amorphous InGaZnO₄ quenched at 3 K/ps, Zn atom (neighbours O at 1.89, 1.92, 1.95 and 2.08 Å; nearest metal Ga at 3.15 Å; 2.8 Å from the defect) at interstitial H (charge 0; as H on metal; nearest metals Zn at 1.7 Å, Ga at 2.1 Å, Zn at 2.8 Å, Ga at 3.2 Å and In at 3.4 Å) / LAK on r²SCAN geometries (remark: a learned potential made the glass; this form is never the stable one in HSE06) / net s spin on the atom (in its PAW sphere): -0.001 electrons / net p spin on the atom (in its PAW sphere): -0.001 electrons / net d spin on the atom (in its PAW sphere): 0.001 electrons
(2×1) Si(100) with F on every dimer atom, one each, etch step (*Si)2GeF2 + F2(g) → (*Si)GeF3 + *SiF (F2 breaking the Ge-Si back bond; once the site has reacted with 1 F2; Ge in place of the reacting Si atom), cell area 1.18 nm² / HSE06-D3(BJ)//r²SCAN+rVV10 (remark: not checked against measurements) / reaction energy (from the separated reactants to the product, at the best site found): -6.56 eV
monoclinic (P21/c) HfO₂ with La on 6.25% and Ce on 3.12% of cation sites and compensating vacancies on 1.56% of O sites, no applied stress, one SQS realization with cell contents Hf₂₉La₂CeO₆₃ / r²SCAN+rVV10 / effective coordination number of La: 6.6 / mean bond length of La: 2.377 Å / effective coordination number of Hf: 6.6 / mean bond length of Hf: 2.128 Å / effective coordination number of Ce: 6.3 / mean bond length of Ce: 2.264 Å
splitting of chemisorbed HCHO into adsorbed HCO and a hydrogen adatom on Si-terminated TaSi₂(101̄2) / rev-vdW-DF2 (remark: the surface itself rearranges) / C-H distance in the transition state (breaking bond): 1.66 Å / magnitude of the transition state's imaginary frequency (rigid slab): 896 cm-1 / net Bader charge on the adsorbate in the transition state: -1.49 e / zero-point correction to the forward barrier: -0.17 eV